First-principles data

| Crystal | Symmetry | System | Functional | Remark | Result |
|---|---|---|---|---|---|
| planar-constrained hexagonal h-ZnO with 4.17% of the cations replaced by Li and 4.17% by B | - | cell and ions relaxed to zero stress, single Zn44Li2B2O48 SQS cell | r2SCAN+rVV10 | - | mean Bader charge of Zn 1.31 e; mean Bader charge of Li 0.89 e; mean Bader charge of B 2.42 e; mean Bader charge of O -1.34 e |
| amorphous InZnO_x (In/Zn = 1/2) | - | O atom (bonded to 1 In and 3 Zn at 1.98 to 2.33 Å), melt-quench model no. 5, without defects | HSE06 on r2SCAN geometries | such values missed their lab check; a learned potential made the glass | quadrupole coupling C_Q of ¹⁷O 3.72 MHz |
| the reaction Hf(NH2)CpCl* → Hf(HCl)Cp(NH)* on Hf/N-terminated HfN(100) | - | - | optB88-vdW//rev-vdW-DF2 | the same calculation in rev-vdW-DF2 missed its lab check; the path's real top is probably higher; probably too high; only an estimate, as no saddle converged; the top lies below the separated reactants or products | activation barrier from the adsorbed reactant 2.89 eV |
| gas-phase protolysis MoHCp2(OH) + H2O → MoCp2(OH)2 + H2 | - | - | PBE0-D3(BJ)//ωB97X-D3(BJ) | the same calculation in ωB97M-V missed its lab check on transition metals' reaction enthalpies | reaction enthalpy at 298 K 26.8 kJ/mol |
| superlattice of alternating rutile TiO2 and ZrO2 layers in the (101) orientation | - | 2/2 cation-layer sequence, stress-free, sp. gr. P21/c, ideal rutile axis convention | LDA | not checked against measurements | lattice constant a 4.666 Å; lattice constant b 4.692 Å; lattice constant c 3.079 Å; volume per formula unit 33.70 Å³; largest deviation of a cell angle from 90° 0.2 degrees |
| bare amorphous Al2O3 | - | surface Al atom (bonded to 3 O, and to C of the adsorbate; 0.1 Å below the adsorbate-free surface's top heavy atom) beside reacted ZnEt2 (split into C2H5Zn (on O) and C2H5 (on Al)), coverage 0.90 per nm² | r2SCAN+rVV10 | one small patch, and a learned potential made the glass; other products may be lower | shortest bond length Al-O 1.77 Å; longest bond length Al-O 1.84 Å; bond length Al-C (to the adsorbate) 1.98 Å |
| bixbyite La2O3 | - | B dopant on an O site | HSE06 | an unsure finite-size correction | emission width at 300 K (hole capture at charge +4) 0.52 eV |
| corundum-type Ga2O3 | - | Cu dopant on a Ga site, defect conc. 1E20/cm³, zero charge, 2 unpaired e⁻, directional avg. | r2SCAN + T-matrix and Boltzmann transport | this method missed its lab check; leaves out scattering by the defect's spin or reorientation | lattice thermal conductivity at 200 K 27.6 W/(m K); lattice thermal conductivity at 400 K 11.6 W/(m K); lattice thermal conductivity at 600 K 7.48 W/(m K) |
| Ge(110), with one F on each top Ge atom | - | etch step (*Ge)(*GeF)GeF2 + F(g) → (*Ge)GeF3 + *GeF• (F• breaking the Ge-Ge chain bond; once the site has reacted with 1 F2), 1.36 nm² cell | RPBE//r2SCAN+rVV10 | not checked against measurements | reaction energy (from the separated reactants to the product) -2.78 eV; reaction energy (from the separated reactants to the product, at the best site found) -2.88 eV |
| amorphous In-Ga-Zn oxide (In:Ga:Zn = 2:1:1) | - | In atom (neighbours O at 2.08, 2.18, 2.21, 2.28 and 2.31 Å; H at 2.02 Å; nearest metal Zn at 2.96 Å; 2.02 Å from the defect) at an O vacancy with one H 2.0 Å away (charge 0; as H on metal; the missing O was bonded to 2 In and 2 Zn; the metals nearest to the vacant site are In at 2.1 Å, In at 2.2 Å, Zn at 2.2 Å, Zn at 2.4 Å and Zn at 3.4 Å) | HSE06 on r2SCAN geometries | a learned potential made the glass; it may ionize in a larger cell; this form is never the stable one in HSE06 | net s spin on the atom (in its PAW sphere) 0.009 electrons; net p spin on the atom (in its PAW sphere) 0.008 electrons; net d spin on the atom (in its PAW sphere) 0.002 electrons |
| monoclinic HfO2 | - | Zr–C defect pair (Zr_{Hf}–C_{O}), charge +1, spin 1/2, on the O site with 3 Hf at a mean 2.08 Å, about C1 symmetry, nucleus: C with 1 O at 1.45 Å, 1 Zr at 2.14 Å and 1 Hf at 2.21 Å, part of the defect and with the most spin | HSE06 | - | principal ¹³C hyperfine value (smallest in size) 25.4 MHz; principal ¹³C hyperfine value (middle in size) 33.2 MHz; principal ¹³C hyperfine value (largest in size) 220 MHz; core-polarization part of the isotropic ¹³C hyperfine coupling -72.2 MHz |
| CO loss from adsorbed Ir(hfac)(CO)2, Ir(hfac)(CO)2* → Ir(hfac)(CO)* + CO*, on Ir(211) at an B precoverage of 2.2 nm⁻² | - | 1.82 nm² cell, hfac: hexafluoroacetylacetonate | harmonic transition-state theory on r2SCAN+rVV10//rev-vdW-DF2 | the same calculation in rev-vdW-DF2 missed its lab check on clean surfaces' barriers; may be too fast, as any rise to the separated fragments isn't counted | log10 of the forward rate constant in s⁻¹ (200 °C) 11.5; log10 of the forward rate constant in s⁻¹ (300 °C) 11.7; log10 of the forward rate constant in s⁻¹ (400 °C) 11.9; log10 of the reaction probability per collision from the gas (300 °C) 0.0 |
| WSe2 | P63/mmc | 2H polytype, in tension along [0001], other stresses relaxed | r2SCAN+rVV10 | - | gap between the layers (at 0% tensile strain) 3.254 Å; gap between the layers (at 1% tensile strain) 3.316 Å; gap between the layers (at 2.5% tensile strain) 3.412 Å; gap between the layers (at 5% tensile strain) 3.573 Å; gap between the layers (at 7.5% tensile strain) 3.736 Å; gap between the layers (at 8.8% tensile strain) 3.818 Å |
| gaseous Ir(N2) | - | name: (dinitrogen)iridium | binary-encounter-Bethe (BEB) theory on G0W0 levels//ωB97X-D3(BJ) | not checked against measurements | total electron-impact ionization cross section at 8 eV 0.0203 Å²; total electron-impact ionization cross section at 10 eV 0.806 Å²; total electron-impact ionization cross section at 12 eV 2.04 Å²; total electron-impact ionization cross section at 15 eV 3.61 Å²; total electron-impact ionization cross section at 20 eV 5.86 Å²; total electron-impact ionization cross section at 30 eV 8.78 Å² |
| Cl on O's site in amorphous In-Ga-Zn oxide (In:Ga:Zn = 4:1:1) | - | - | DD-PBE0 | a learned potential made the glass; not checked against measurements; a lower hop is often missed; one hop doesn't show how mobile it is; the sites that gave a value needn't be typical | standard deviation over sites of the lowest single-hop barrier (charge +1, Cl moves to another place) 0.84 eV |
| amorphous SiO2 with 4.1 OH per nm² | - | C atom (in C2H7O2Si; bonded to 3 H and O) of the adsorbed product of the step O-SiMe(OMe)2* + H2O → O-SiMe(OH)(OMe)* + MeOH (earlier: SiMe(OMe)3 binds at O-H and loses OMe as MeOH), coverage 0.69 per nm² | HSE06 ΔSCF on r2SCAN+rVV10 geometries | its lab check passed, but had no case like this; one small patch, and a learned potential made the glass; the surface is metastable, as it has a lower form; the product may have lower forms | core-level C 1s binding energy (from the vacuum level of the adsorbate-free surface, calibrated to one measured line) 292.30 eV |
| dissociation of adsorbed Ni(CH2CHCH2)2 into adsorbed Ni(CH2CHCH2) and CH2CHCH2 on the Al-terminated NiAl(100) surface | - | - | rev-vdW-DF2 | this method puts whole depositions too far uphill | reaction energy (each species adsorbed separately) -1.14 eV |
| wurtzite AlN | P63mc | Ni on Al's site, charge -1, spin 1, about Cs symmetry | HSE06 | - | net spin on all the Al atoms 0.03 electrons; net spin on all the N atoms 0.25 electrons; net spin on all the Ni atoms 1.72 electrons |
| organosilicate glass (SiCOH) with one methyl group to three Si (modelled as Si30C10O55H30) | - | reaction Si-CH3 + HBr → Si-Br + CH4 of one molecule with one Si-CH3 bond, at one 1.83 Å bond picked as typical, with the attacked Si bonded to 3 O and 1 C, and the leaving C to 3 H and 1 Si at angles of 109°, 111° and 112° to the bond | transition-state theory on r2SCAN+rVV10 | not checked against measurements; the glass is a bond-switching model; no tunnelling or back reaction | log10 of the prefactor in s⁻¹ (including the zero-point term, 25 °C) 12.1; log10 of the rate constant in s⁻¹ (once the molecule is beside the bond, 400 °C) -2.2; log10 of the rate per bond in s⁻¹ (in equilibrium with the gas at 1 bar, 400 °C) -7.9; log10 of the prefactor in s⁻¹ (including the zero-point term, 400 °C) 12.2; log10 of the rate constant in s⁻¹ (once the molecule is beside the bond, 900 °C) 3.9; log10 of the rate per bond in s⁻¹ (in equilibrium with the gas at 1 bar, 900 °C) -2.1 |
| clean Mo(110) surface | - | Cl atom (in Cl2Nb; bonded to Nb, and to Mo of the surface; one of 2 alike) of reacted NbCl5 (split into Cl2Nb (on Mo) and 3 × Cl (on Mo)), surface coverage 0.89 nm⁻² | r2SCAN on r2SCAN+rVV10 geometries | other products may be lower | Bader charge of Cl (ground state) -0.64 e; Bader charge of Cl (with the core hole, counting its charge) -0.07 e; adsorbate's gain of Bader electrons with the core hole (which overstates the charge transfer) 0.74; range of the initial-state Cl 2p3/2 shifts over the like atoms (highest less lowest) 0.09 eV |
| clean Pt(111) surface | - | surface Pt atom (bonded to 9 Pt, and to W of the adsorbate; 0.1 Å above the adsorbate-free surface's top heavy atom; one of 3 alike) beside the adsorbed product of the step WCl5 → WCl4* + Cl*, surface coverage 0.94 nm⁻² | r2SCAN ΔSCF on r2SCAN+rVV10 geometries | its lab check passed, but had no case like this; the program warned about the relaxation's electronic state; the product may have lower forms | core-level Pt 4f7/2 binding energy (from the Fermi level, calibrated to one measured line) 71.33 eV; core-level Pt 4f7/2 binding-energy shift (relative to the substrate's own line) 0.27 eV; initial-state part of the Pt 4f7/2 shift (relative to the substrate's own line) -0.02 eV; final-state (screening) part of the Pt 4f7/2 shift (relative to the substrate's own line) 0.29 eV |
| Hf0.5Zr0.5O2/SiO2 on Si(001) | - | Si atom (bonded to 1 H at 1.72 Å and 4 Si at 2.33 to 2.52 Å; bonded to the added H; 7.4 Å into the Si from the Si/SiO2 interface at the channel's upper face) at interstitial H (charge -1; 7.4 Å into the Si from the Si/SiO2 interface at the channel's lower face) in a stack | PBEsol ΔSCF on HSE06 geometries | atoms' shifts narrowly missed their lab check; one small model of the interface; the frozen core made Si's shifts 12% too large in test molecules | core-level Si 2p binding-energy shift (relative to the mean line inside the Si without the defect) -0.38 eV; initial-state part of the Si 2p shift (relative to the mean line inside the Si without the defect) -0.39 eV; final-state (screening) part of the Si 2p shift (relative to the mean line inside the Si without the defect) 0.01 eV |
| clean Ru(0001) surface | - | one impact of a neutral 15 eV Ar atom, incidence along the surface normal, impact parameter 0.77 Å with respect to first-layer Ru and 1.30 Å with respect to Ru at 2.0 Å depth, surface temperature 0 K, depth counted downward from the top host atom | r2SCAN molecular dynamics | one trajectory, not a mean | gain in potential energy (at 204.4 fs) 3.26 eV |
| hydroxylated monoclinic ZrO2(-111) surface (4.5 bridging OH/nm²) | - | surface O atom (bonded to 2 Zr, and to Zr of the adsorbate; 0.4 Å below the adsorbate-free surface's top heavy atom) beside the adsorbed product of the step O-H* + O-Zr(NMe2)3* → (O)2Zr(NMe2)2* + HNMe2 (earlier: Zr(NMe2)4 binds at O-H and loses NMe2 as HNMe2), surface coverage 0.75 nm⁻² | PBEsol ΔSCF on r2SCAN+rVV10 geometries | its lab check passed, but had no case like this; the product may have lower forms | core-level O 1s binding energy (from the vacuum level of the adsorbate-free surface, calibrated to one measured line) 534.39 eV; core-level O 1s binding-energy shift (relative to the substrate's own line) -0.44 eV |